Calculated properties

compound & symmetry & system & theory & remark & result \\
\hline
HfO2 & Pca21 & Mg on Hf's site next to Ti on Hf's site, charge -1, spin 1/2, about C1 symmetry & PBEsol on HSE06 geometries & this charge is never the stable one; the electron may be partly the host's own & sum of Hf atomic spin populations -0.02 electrons; sum of Mg atomic spin populations 0.00 electrons; sum of O atomic spin populations 1.03 electrons; sum of Ti atomic spin populations 0.00 electrons \\
HfZrO4 & Pc & N on O's site next to Sc on Hf's site, polar orthorhombic phase, Hf and Zr in alternate (001) planes, charge +1, spin 1/2, on the O site with 2 Hf and 1 Zr at a mean 2.11 Å, about C1 symmetry & DD-PBE0 on HSE06 geometries & - & sum of Hf atomic spin populations 0.01 electrons; sum of N atomic spin populations 0.77 electrons; sum of O atomic spin populations 0.22 electrons; sum of Sc atomic spin populations 0.00 electrons; sum of Zr atomic spin populations 0.00 electrons \\